Task: estimate the r2SCAN result for KScS2O8 in C2/m.
Answer: ε_inf 2.50, min. optical phonon freq. 62 cm-1, top of the phonon spectrum at Γ with the LO–TO correction applied 1295 cm-1, maximum principal refractive index n_max 1.60 and maximum principal-axis Born charge Z* for Sc 4.50 e

Task: estimate the r2SCAN result for Ba2SeCl2 in I4/mmm.
Answer: ε_inf 4.48

Task: estimate the r2SCAN result for La2MgHfO6 in P21/c.
Answer: ε_inf 4.33, min. optical phonon freq. (Γ point) 82 cm-1, top of the phonon spectrum at Γ with the LO–TO correction applied 693 cm-1 and mean wavenumber of the polar vibrational modes 175 cm-1

Task: estimate the r2SCAN result for KAu3S2 in P63/mmc.
Answer: ε_inf 4.97, min. optical phonon freq. -33 cm-1 and top of the phonon spectrum at Γ with the LO–TO correction applied 351 cm-1

Task: estimate the r2SCAN result for La2PbS4 in I-42d.
Answer: ε_inf 8.30, min. optical phonon freq. 32 cm-1 and top of the phonon spectrum at Γ with the LO–TO correction applied 291 cm-1

Q: What does r2SCAN give for V2AlTlO8 in C2/m?
A: The ε_inf is 4.28, the min. optical phonon freq. (Γ point) is 100 cm-1, the top of the phonon spectrum at Γ with the LO–TO correction applied is 1037 cm-1, the lowest polar phonon frequency is 100 cm-1 and the static birefringence is 0.71.

Task: estimate the r2SCAN result for MgLi2GeO4 in Pmn2_1.
Answer: ε_inf 2.81, min. optical phonon freq. (Γ point) 125 cm-1, top of the phonon spectrum at Γ with the LO–TO correction applied 822 cm-1, lowest polar phonon frequency 268 cm-1 and static birefringence 0.21

Task: estimate the r2SCAN result for AuCa2LiP2 in Pnma.
Answer: ε_inf 10.25, min. optical phonon freq. (Γ point) 42 cm-1 and top of the phonon spectrum at Γ with the LO–TO correction applied 509 cm-1

Task: estimate the r2SCAN result for HfRaS3 in Pnma.
Answer: ε_inf 6.22

Task: estimate the PBEsol result for LiBF4 in I4_1/amd.
Answer: ε_inf 1.93, min. optical phonon freq. (Γ point) -64 cm-1 and top of the phonon spectrum at Γ with the LO–TO correction applied 1194 cm-1

Task: estimate the r2SCAN result for ScO(HCO2) in Pmm2.
Answer: ε_inf 3.35, min. optical phonon freq. (Γ point) -151 cm-1 and top of the phonon spectrum at Γ with the LO–TO correction applied 3059 cm-1

Q: What does r2SCAN give for RuAsP in P2/m?
A: The ε_inf is 18.46.